Crystal & Space group & Theory & Energy of mixing from CdZn3SeTe3 and CdZn3SeS3 in the Amm2 structure [meV/atom] & Highest zone-centre vibration of the computed cell [cm⁻¹] \\
\hline
ordered Cd$_{0.25}$Zn$_{0.75}$Se$_{0.25}$Te$_{0.5}$S$_{0.25}$ & Pm & LDA & 24.37 & 286.9 \\